r²SCAN gives Sn-doped Σ3 (112)[1-10] symmetric tilt grain boundary of fcc Ir (segregation site: most open Ir, boundary area per solute atom = 0.72 nm²) (remark: this method missed its lab check) an energy of the segregated solute minus that of the solute on a substitutional site in bulk Ir of -0.56 eV.
rev-vdW-DF2 predicts that the band of the bend of OH bonded to two Hf (the higher in wavenumber of 2 such; one mode per cell) at the reacting site before the step O-HfCl3* + H2O → O-HfCl2(OH)* + HCl (earlier: HfCl4 binds at O-H and loses Cl as HCl) on hydroxylated (-111)-oriented monoclinic HfO2 surface with 2.3 × 10¹⁴ terminal and 2.3 × 10¹⁴ bridging OH per cm² (A_cell = 1.3 nm²) (remark: not checked against measurements) has a per-cell infrared absorption intensity for light polarized normal to the surface of 64 km/mol.